Calculated properties

At the PBEsol ΔSCF on r²SCAN+rVV10 geometries level, a Cl atom (in Cl4W; bonded to W, and to Hf of the surface; Cl-W 2.64 Å, Cl-surface Hf 2.59 Å) of the adsorbed product of the step O-H* + WCl5 → O-WCl4* + HCl on (-111)-oriented monoclinic HfO2 after surface hydroxylation (2.3 × 10¹⁴ terminal and 2.3 × 10¹⁴ bridging OH groups/cm²) (surface coverage 0.76 nm⁻²) (remark: its lab check passed, but had no case like this; the product may have lower forms) shows a binding energy Eb of the chlorine 2p3/2 level with respect to the vacuum level of the surface without adsorbates (calibrated to one measured line) of 203.69 eV.